{"formula": "scandium iridium oxide Sc6IrO12", "sg": "R-3", "case": "(0001) face", "xc": "DFT-r2SCAN", "E_ads(H2O) on a metal or metalloid ion [eV]": -0.83, "E_ads(NH3) on a metal or metalloid ion [eV]": -0.85, "H2O adsorption energy minus NH3 adsorption energy on a metal/metalloid cation [eV]": 0.02}
{"formula": "chromium oxide Cr5O12", "sg": "Pbcn", "case": "(1 0 0) face", "xc": "r2SCAN+U", "E_ads(H2O) on a metal or metalloid ion [eV]": -1.59, "E_ads(NH3) on a metal or metalloid ion [eV]": -2.06, "H2O adsorption energy minus NH3 adsorption energy on a metal/metalloid cation [eV]": 0.47}
{"formula": "Li2O13Si5V2 (0 1 0) surface", "sg": "P-1", "xc": "DFT-r2SCAN", "E_ads(H2O) on a metal or metalloid ion [eV]": -1.48, "E_ads(NH3) on a metal or metalloid ion [eV]": -1.26, "H2O adsorption energy minus NH3 adsorption energy on a metal/metalloid cation [eV]": -0.21}
{"formula": "monoclinic Ga2O3 (1 0 0) surface", "xc": "DFT-r2SCAN", "E_ads(H2O) on a metal or metalloid ion [eV]": -0.65, "E_ads(NH3) on a metal or metalloid ion [eV]": -0.82, "H2O adsorption energy minus NH3 adsorption energy on a metal/metalloid cation [eV]": 0.17}